First-principles data

Q: What does an index that was given by hand give for WRe$_3$O (P$\bar{3}$m1) (gap: HSE06, wavelength: 365, period: 100, width: 30, height: 150) (remark: with an index that was given by hand)?
A: The wire-grid PER at 365 nm is 57.4 dB, the wire-grid transmission for the passed polarisation at 365 nm is 58 %, the film n at 365 nm is 4.00 and the imaginary part of the film's refractive index at 365 nm is 2.34.

Task: estimate the Meep, on r2SCAN result for Tc$_3$CO (P$\bar{3}$m1).
Answer: wire-grid PER at 365 nm 46.0 dB and wire-grid transmission for the passed polarisation at 365 nm 61 %

Q: What does Meep, on r2SCAN give for θ-TaN (P$\bar{6}$m2)?
A: The wire-grid PER at 365 nm is 40.9 dB and the wire-grid transmission for the passed polarisation at 365 nm is 59 %.

Task: estimate the Meep, on r2SCAN+rVV10 with the gap of HSE06 result for chalcopyrite In$_{0.5}$Ga$_{0.5}$Sb.
Answer: wire-grid PER at 365 nm 38.7 dB and wire-grid transmission for the passed polarisation at 365 nm 60 %

Q: What does Meep, on r2SCAN+U with the gap of HSE06 give for AgCuO$_2$ (P6$_3$/mmc)?
A: The wire-grid PER at 365 nm is 26.9 dB and the wire-grid transmission for the passed polarisation at 365 nm is 65 %.

Task: estimate the Meep, on r2SCAN result for Re$_3$ON (R$\bar{3}$m).
Answer: wire-grid PER at 365 nm 50.4 dB and wire-grid transmission for the passed polarisation at 365 nm 58 %

Task: estimate the Meep, on r2SCAN with the gap of HSE06 result for Zr$_2$CoNiGeSb (R3m).
Answer: wire-grid PER at 365 nm 52.4 dB and wire-grid transmission for the passed polarisation at 365 nm 55 %

Task: estimate the Meep, on r2SCAN with the gap of G₀W₀@r2SCAN result for Y$_3$Ta$_3$OsIr$_4$PtSb$_6$ (Pmm2) (gap: G0W0, wavelength: 365, period: 100, width: 30, height: 150).
Answer: wire-grid PER at 365 nm 47.6 dB and wire-grid transmission for the passed polarisation at 365 nm 61 %

Q: What does Meep, on r2SCAN+rVV10 give for MnAlSi (P4/nmm) (gap: own, wavelength: 365, period: 100, width: 30, height: 150)?
A: The wire-grid PER at 365 nm is 53.4 dB and the wire-grid transmission for the passed polarisation at 365 nm is 55 %.

Q: What does Meep, on r2SCAN with the gap of HSE06 give for ordered LuInTe$_{1.6}$Se$_{0.4}$ (R$\bar{3}$m) (gap: HSE06, wavelength: 365, period: 100, width: 30, height: 120)?
A: The wire-grid PER at 365 nm is 48.1 dB and the wire-grid transmission for the passed polarisation at 365 nm is 65 %.

Q: What does Meep, on r2SCAN+U give for FePtO$_2$ (R$\bar{3}$m)?
A: The wire-grid PER at 365 nm is 22.4 dB and the wire-grid transmission for the passed polarisation at 365 nm is 65 %.

Task: estimate the Meep, on r2SCAN result for AuCu3-type YIn$_3$.
Answer: wire-grid PER at 365 nm 24.2 dB and wire-grid transmission for the passed polarisation at 365 nm 69 %

Task: estimate the Meep, on r2SCAN result for Ti3InN (Pm-3m).
Answer: wire-grid PER at 365 nm 25.8 dB and wire-grid transmission for the passed polarisation at 365 nm 66 %

Task: estimate the Meep, on r2SCAN result for CaCu$_2$O$_4$ (I4$_1$/a) (gap: own, wavelength: 365, period: 100, width: 30, height: 150).
Answer: wire-grid PER at 365 nm 20.5 dB and wire-grid transmission for the passed polarisation at 365 nm 64 %

Task: estimate the Meep, on r2SCAN result for TaRu$_3$B (Pm$\bar{3}$m).
Answer: wire-grid PER at 365 nm 41.4 dB and wire-grid transmission for the passed polarisation at 365 nm 66 %

Task: estimate the Meep, on r2SCAN result for Sc$_2$TcRu (Fm$\bar{3}$m).
Answer: wire-grid PER at 365 nm 36.2 dB and wire-grid transmission for the passed polarisation at 365 nm 64 %